S2Sn (I-42d, #122)
functional: TM
energy of formation: -0.4 eV per atom
observed: S2Sn (hexagonal, P-3m1): formation enthalpy -153.6 kJ/mol (298.15 K)

Cu2HfMgTe4 (I-42m, #121), -1% equibiaxial strain in (001)
functional: r2SCAN meta-GGA
remark: without LO-TO splitting
top optical phonon: 250 cm⁻¹

AuClCs2 (Cmcm, #63), +2.4% equibiaxial strain in (001)
functional: DD-r²SCANH
calculated smallest direct gap: 1.711 eV

B2 AlCo (Pm-3m, #221)
functional: HSE06 hybrid DFT
volume: 11 Å³ per atom

ClInO3Sr2 (P4/nmm, #129)
functional: r²SCAN+D3(BJ)
remark: without LO-TO splitting
top optical phonon: 636 cm⁻¹

Ge9Si (I-4m2, #119)
functional: GGA-PBEsol
energy of formation: 0.0 eV per atom

AlBiO6Zn2 (R3, #146), -1% equibiaxial strain in (11-20)
functional: GGA-PBEsol
calculated smallest direct gap: 0.971 eV

triclinic La2O9W2
functional: r²SCANh
calculated smallest direct gap: 4.266 eV

β-cristobalite O2Si (I-42d, #122), +3% [100] uniaxial strain, lateral dimensions fixed
functional: mBEEF
energy relative to the unstrained cell: 4.231 meV/atom
uniaxial stress, positive in tension: 3.228 GPa

Ga2N6Sc3Y (P2/m, #10)
functional: HSE06 hybrid DFT
calculated band gap: 1.6 eV

Cu3S3SeV (R3m, #160), under uniaxial strain of +1.5% in the [11-20] direction
functional: GGA-PBEsol
energy relative to the unstrained cell: 0.821 meV/atom
uniaxial stress, positive in tension: 0.914 GPa

AsSbZn (P3m1, #156)
functional: r²SCAN+D4
density of states within about 0.2 eV of the Fermi level: 0.363 states/eV per atom
mean Fermi velocity: 9.448 10⁵ m/s

CaZn4 (I4/mmm, #139)
functional: LAK
volume: 19 Å³ per atom

HfRu2Sb2Zr (P-4m2, #115)
functional: DFT-LDA
volume: 20 Å³ per atom

SrScPt2Ga4 (Amm2)
functional: GGA-PBEsol
volume: 18 Å³ per atom

Cu3GaSr (I4mm, #107)
functional: GGA-PBEsol
energy of formation: -0.1 eV per atom

YMgAl (Imma)
functional: optB88-vdW
energy of formation: -0.3 eV per atom

In6GaSbAs6 (R3m)
functional: GGA-PBEsol
volume: 28 Å³ per atom

AlLaS2 (Pm, #6)
functional: BEEF-vdW
calculated band gap: 0.3 eV

HfI8Zr3 (R3m, #160)
functional: rVV10
bulk modulus: 32 GPa

PtYZr (P4/nmm, #129)
functional: rSCAN
volume: 24 Å³ per atom

O7Sb2Zn2 (C2/m, #12)
functional: HSEsol
calculated band gap: 3.3 eV

Cd4S5Te2Zn3 (R3m, #160), -0.5% equibiaxial strain in (0001)
functional: PET-OMat-S+D3(BJ) (machine-learned potential)
volume: 25 Å³ per atom

Cu5Rh (P4/mmm, #123), constrained to the AuCu5 lattice
functional: BLYP
density of states within about 0.2 eV of the Fermi level: 0.696 states/eV per atom

AgPdY2 (P4/mmm, #123), -1% equibiaxial strain in (110)
functional: r2SCAN meta-GGA
lowest optical phonon at the zone centre (negative if imaginary): 79.71 cm⁻¹

O11Sb2Ti4 (C2/m, #12)
functional: CAM-B3LYP
volume: 12 Å³ per atom

AgAuS2 (C2/m, #12), under uniaxial strain of +2% in the [100] direction
functional: r²SCAN+D3(BJ)
volume: 20 Å³ per atom

Na2In3Br2Cl3 (Cm)
functional: r2SCAN meta-GGA
mean electronic relative permittivity: 4.231
long-wavelength refractive index (mean over directions): 2.057

OTi6 (P-31m, #162), under uniaxial strain of +1.2% in the [0001] direction
functional: GFN1-xTB (tight binding)
remark: without LO-TO splitting
top optical phonon: 311 cm⁻¹

Al2BaO4 (P6322, #182), under uniaxial strain of +1.5% in the [0001] direction
functional: rigid-ion Morse (force field)
energy relative to the unstrained cell: 1.733 meV/atom
uniaxial stress, positive in tension: 2.518 GPa

Hf4RhZn (P4/mmm, #123)
functional: optB88-vdW
density of states within about 0.2 eV of the Fermi level: 0.613 states/eV per atom

Mg3STe3Zn (R3m, #160)
functional: r2SCAN meta-GGA
remark: without LO-TO splitting
top optical phonon: 299 cm⁻¹